Computed values

When GaAl4N3As2 [#1] is calculated with HSE06 hybrid DFT, the mean interatomic distance between gallium and its 2 nearest neighbouring atoms is 2.031 angstrom.
When Cs3GaAs2 [C2/c] is calculated with r2SCAN meta-GGA, the mean interatomic distance between gallium and its 2 nearest neighbouring atoms is 2.238 angstrom.
When Au3GaY4 [#8] is calculated with DFT (PBEsol), the mean interatomic distance between gallium and its 2 nearest neighbouring atoms is 2.831 angstrom and the mean interatomic distance between gold and its 2 nearest neighbouring atoms is 2.919 angstrom.
When Al3Ga2N3As2 [C2] is calculated with HSE06 hybrid DFT, the mean interatomic distance between gallium and its 2 nearest neighbouring atoms is 2.023 angstrom and the mean interatomic distance between aluminum and its 2 nearest neighbouring atoms is 1.922 angstrom.